crystal  symmetry  functional  net magnetization [μB per atom]
K2AgTaSe4 (potassium silver tantalum selenide)  #70  r²SCAN+rVV10  0.00
CsKCoO3  P21/m  r²SCAN+U  0.00
cobalt fluoride  #12  r²SCAN+U  0.00
FeCo2Ir2  P63/mmc  r²SCAN  0.23
SrCrTeO6  #15  r²SCAN+U+rVV10  0.00
lithium iron sulfide  #12  r²SCAN  0.00
MoGeSb  #59  r²SCAN  0.00
Sr2NiO2Br2  #139  r²SCAN+U+rVV10  0.00